Within MS2, a 2D sheet of GeSe (+0.8% biaxial strain in its plane) is found to have an EA of 3.36 eV. In3GaO6 (R32) (+2.25% biaxial strain in the (10-10) plane) was studied in DFT-PBEsol, where its unit cell dimension a equals 5.344 Å, its lattice parameter c equals 29.18 Å, its ρ equals 6.902 g/cc, its mean nearest-neighbor separation equals 2.060 Å, its smallest first-neighbour distance of indium equals 2.111 Å and its longest In–X distance (X = first-shell neighbor) equals 2.342 Å. TiSiO4 (Cmmm, orthorhombic) (+2.4% uniaxial strain along [100]) was studied in DFT-PBE, where its calculated bandgap energy equals 1.12 eV. TiPtNi2Si4 (Pm) (+1.6% biaxial strain in the (001) plane) was studied in DFT-PBE, where its longest Ni–X distance (X = first-shell neighbor) equals 2.707 Å and its strain perpendicular to the (001) plane equals -1.792 %.